DFT results

formula & system & functional & remark & result \\
\hline
amorphous SiO2 with 4.1 OH per nm² & reaction C2H3O2* + NH3 → AcOH + NH2* at a full inhibitor layer of acetic acid (bound by AcOH + OH* → C2H3O2* + H2O; 3.4 per nm²), 1.45 nm² cell & r2SCAN+rVV10 & one patch of a glass that a learned potential made; the slab has a lower form & H–O separation at the saddle point for the bond that forms 1.14 angstrom; N–Si separation at the saddle point for the bond that forms 1.79 angstrom; N–H separation at the saddle point for the bond that breaks 1.38 angstrom; O–Si separation at the saddle point for the bond that breaks 1.95 angstrom; lower bound for the imaginary normal-mode frequency of the first-order saddle point 370 cm^-1; ZPE correction to the transition-state energy, relative to the separated reactants 0.05 eV \\
amorphous Al$_{2}$O$_{3}$ film surface with an areal OH density of 7.2/nm² & reaction C2H3O2* + H* → AcOH at a full inhibitor layer of acetic acid (bound by AcOH + OH* → C2H3O2* + H2O; 5.4 per nm²), simulation cell cross-section 1.11 nm² & r2SCAN+rVV10 & an unconfirmed saddle; one patch of a glass that a learned potential made; the slab has a lower form & H–O separation at the saddle point for the bond that forms 1.03 angstrom; O–H separation at the saddle point for the bond that breaks 1.70 angstrom; O-Al interatomic distance at the TS geometry (shorter of two bonds broken in the reaction) 1.90 angstrom; longer of the two scissile O–Al bond lengths in the TS geometry 2.11 angstrom; lower bound for the imaginary normal-mode frequency of the first-order saddle point 168 cm^-1 \\
OH/NH-covered β-Si$_{3}$N$_{4}$(0001), with 6.0 OH nm⁻² and 6.0 NH nm⁻² & reaction OH* + EtOH → OEt* + H2O (EtOH = ethanol), simulation cell cross-section 1.50 nm² & r2SCAN+rVV10 & the slab has a lower form & H–O separation at the saddle point for the bond that forms 1.24 angstrom; Si–O separation at the saddle point for the bond that forms 1.95 angstrom; O–H separation at the saddle point for the bond that breaks 1.15 angstrom; Si–O separation at the saddle point for the bond that breaks 1.91 angstrom; lower bound for the imaginary normal-mode frequency of the first-order saddle point 712 cm^-1; ZPE correction to the transition-state energy, relative to the separated reactants -0.05 eV \\
hydroxylated monoclinic HfO$_{2}$($\bar{1}$11) with 2.3 terminal and 2.3 bridging OH/nm² & reaction O-H* + O-Hf(OH)3* → (O)2Hf(OH)2* + H2O (condensation; following O-H* + HfCl4 → O-HfCl3* + HCl and then O-HfCl3* + H2O → O-HfCl2(OH)* + HCl and then O-HfCl2(OH)* + H2O → O-HfCl(OH)2* + HCl and then O-HfCl(OH)2* + H2O → O-Hf(OH)3* + HCl; the grafted Hf is bonded to two O and one OH of the surface), periodic surface cell, 1.31 nm² & r2SCAN+rVV10 & - & TS distance between the H and O atoms that become bonded 1.14 angstrom; R(O-H) in the transition-state geometry, bond broken 1.33 angstrom; transition-state interatomic distance of the Hf–O bond broken in the reaction, smaller of two values 2.38 angstrom; R(Hf-O) in the transition-state geometry, longer of the two bonds broken 2.56 angstrom; lower bound on the size of the imaginary frequency along the reaction coordinate at the TS 494 cm^-1 \\
amorphous Ta2O5 with 4.7 OH per nm² & reaction C5H13O3Si* + H2O → C5H14O3Si + OH* at a full inhibitor layer of trimethoxy(propyl)silane (bound by Si(nPr)(OMe)3 + H* → SiC5H13O2* + CH4O; 1.6 per nm²), 1.27 nm² cell & r2SCAN+rVV10 & one patch of a glass that a learned potential made; the slab has a lower form & H–O separation at the saddle point for the bond that forms 1.07 angstrom; O–Ta separation at the saddle point for the bond that forms 2.15 angstrom; O–H separation at the saddle point for the bond that breaks 1.35 angstrom; O–Ta separation at the saddle point for the bond that breaks 2.47 angstrom; lower bound for the imaginary normal-mode frequency of the first-order saddle point 56 cm^-1; ZPE correction to the transition-state energy, relative to the separated reactants 0.05 eV \\
amorphous RuO$_{2}$ film on Ru(0001) bearing 3.8 OH/nm² (model of the native oxide on Ru) & reaction O-H* + RuO4 → O-RuO3(OH)*, simulation cell cross-section 1.57 nm² & r2SCAN+rVV10 & one patch of a glass that a learned potential made & H–O separation at the saddle point for the bond that forms 1.21 angstrom; Ru–O separation at the saddle point for the bond that forms 1.92 angstrom; O–H separation at the saddle point for the bond that breaks 1.24 angstrom; lower bound for the imaginary normal-mode frequency of the first-order saddle point 1363 cm^-1; ZPE correction to the transition-state energy, relative to the separated reactants -0.09 eV \\